Crystal  Symmetry  Method  Static permittivity
half-Heusler titanium cobalt antimonide  F-43m, #216  PBEsol  31
half-Heusler HfPtGe  F-43m, #216  LDA  20
ScAlN₂  R3m, #160  PBEsol  11
ScInN₂  P-4m2, #115  PBEsol  12